Compound  Symmetry  Case  Method  Result
NbAs (niobium arsenide)  I41md  biaxially strained by -1.2% in the (100) plane  SOGGA11  elastic strain energy 4.477 meV/atom; average in-plane stress (σ_xx + σ_yy)/2 (tensile > 0) -2.965 GPa
rock salt barium monoxide  -  under biaxial strain of +1% in the (110) plane, other dimensions fixed  rigid-ion Morse (force field)  elastic strain energy 1.683 meV/atom; average in-plane stress (σ_xx + σ_yy)/2 (tensile > 0) 1.266 GPa
In5PAs4  I-4m2  biaxially strained by +2.4% in the (001) plane  SOGGA11  elastic strain energy 4.738 meV/atom; average in-plane stress (σ_xx + σ_yy)/2 (tensile > 0) 1.157 GPa
CaO (quicklime)  -  [110], [001] shear strain component = +1.5%  rigid-ion Morse (force field)  elastic strain energy 0.436 meV/atom; shear stress 0.684 GPa